Computed values

| Compound | Symmetry | Case | Theory | Remark | Result |
|---|---|---|---|---|---|
| AgPt3Cu2Al10 | Amm2 | - | MACE-MPA-0 (machine-learned potential) | - | volume 15.1 Å³/atom |
| Sc₂Fe₂CSn₂ | C2/m | - | r²SCAN | - | volume 17.2 Å³/atom |
| AlTaB | Cmcm | (001) surface plane, 7.7 Å film | PBEsol | - | work function 4.18 eV |
| CaO₃ | - | thin (010)-oriented layer, about 9 Å thick, with S for the outermost O | v2-sregTM | - | electron affinity 3.84 eV |
| PdAsO₄ | I4₁md | (110) surface plane, 6.9 Å film | HSE06 | - | calculated band gap 0.00 eV |
| CuAu₈Ge₂ | C2/m | (010) surface plane, 5.3 Å film | HISS | - | density of states within about 0.2 eV of the Fermi level 0.212 states/eV per atom |
| Ni₄PtFe₂ | Cm | (010) surface plane, 5.1 Å film | HSE06 | - | net magnetic moment 1.52 μB/atom |
| K5LiSb2 | R-3m | - | HSE12 | - | calculated widest gap near the Fermi level 1.373 eV; calculated gap between filled and empty levels 1.373 eV |
| Lu₃Y₂LaO₉ | Cm | Laᵢ×, 30-atom cell, from the pure elements | PET-OMat-S+D3(BJ) (machine-learned potential) | - | formation energy 6.49 eV |
| PtPd₈CuFe | Cm | - | EAM (force field) | - | bulk modulus 186 GPa |
| SnSiC₄N₈ | P-43m | - | PBEsol | - | median energy of the optical transitions 6.201 eV |
| BiNbTiZr₅ | Amm2 | - | r²SCAN | - | density 7.634 g/cm³; mean distance to the nearest neighbour 2.940 Å; lattice constant a 4.679 Å; lattice constant b 7.490 Å; lattice constant c 10.00 Å; mean distance from Ti to its 10 nearest neighbours 3.038 Å |
| MgScHfFe | P4mm | (110) surface, 8.6 Å film | PBEsol | - | density of states within about 0.2 eV of the Fermi level 0.752 states/eV per atom |
| SnGa₄Zn₃Ca₂ | P-4m2 | V_Zn× (8-fold site), 30-atom cell | PBEsol | - | density of states within about 0.4 eV of the Fermi level 0.278 states/eV per atom |
| In₂Ni₂Rh₄BC | I4/mmm | - | LAK | - | calculated band gap 0.00 eV |
| MoRuAl4 | Cmmm | (100) surface, 6.8 Å film | LDA | - | density of states within about 0.2 eV of the Fermi level 0.781 states/eV per atom |
| 1T-platinum(IV) selenide | - | Bi_Pt, 1 in 9 | HSE06+D3(BJ) | doubtful: it relaxed to a cell whose proportions differ from the given one's by over 8% | substitution energy 1.92 eV |
| Cr4VTe8 | P-3m1 | Cd substituting for Cr (8-fold site), 1 in 8 | PBEsol | - | density of states within about 0.4 eV of the Fermi level 0.560 states/eV per atom; spin polarisation near the Fermi level 60.34 %; net spin moment of the cell 23.05 μB; largest spin moment on one atom 2.933 μB |
| Ba₂N₂F | C2/c | - | PBEsol | - | elastic Debye temperature 239.2 K |
| GdCr2Si2 | I4/mmm | (100) surface, 7.6 Å film | rev-vdW-DF2+U | doubtful | net magnetic moment 1.67 μB/atom |
| Al₃Fe₂ | I4/mmm | (001) surface plane, 14.2 Å film | PBEsol | - | mean distance to the nearest neighbour 2.415 Å; distance between the film's outermost nuclei 12.38 Å; shortest distance between two atoms 2.378 Å |
| Chevrel-phase Mo₃S₄ | - | vanadium atom occupying a Mo lattice site, 1 in 12 | r²SCAN | doubtful: the moment doesn't fit the electron count, so bands are partly filled on this k-mesh | net spin moment of the cell 1.228 μB; largest spin moment on one atom 1.084 μB |
| Pd₁₃B₂ | P-1 | - | r²SCAN-L | - | density of states within about 0.4 eV of the Fermi level 1.007 states/eV per atom |
| Ba₂V₂O₇ (barium divanadate) | C2/m | - | r²SCAN | - | volume 18.3 Å³/atom |
| PtSe₂Br₂ | C2/m | 2D form, 3 layers | GW (G0W0 from r²SCAN) | - | calculated band gap 1.67 eV |
| ZnSr₂O₂I₂ | C2/m | Sb_Zn, 1 in 6 | r²SCAN+D3(BJ)-ATM | - | net spin moment of the cell 1 μB; largest spin moment on one atom 0.159 μB |
| BeCsBr₃ | Cmc2₁ | (010) surface plane, 7.1 Å film | PBEsol | - | electron affinity 1.58 eV |
| CuMnY₂C | P4/mmm | V_Cu×, 30-atom cell | r²SCAN+rVV10 | not the ground state | density of states within about 0.4 eV of the Fermi level 0.564 states/eV per atom; spin polarisation near the Fermi level -16.90 %; net spin moment of the cell 16.22 μB; largest spin moment on one atom 3.073 μB |
| Co₅Ir₄ | I4/mmm | - | optPBE-vdW | - | density of states within about 0.2 eV of the Fermi level 1.460 states/eV per atom; spin polarisation near the Fermi level -9.50 %; largest spin moment on one atom 1.361 μB |
| Ca4GeS5 | I4 | (100) surface, 4.4 Å film | HLE16 | - | electron affinity 3.69 eV |
| Cd₃BeTe₄ | I-42m | (100) surface plane, 6.3 Å film | WC | doubtful: it includes the strain energy of another functional's geometry | surface energy 0.81 J/m2 |
| CaIn2Ga2 | I4/mmm | (100) surface, 9.1 Å film | r²SCAN | - | work function 4.08 eV |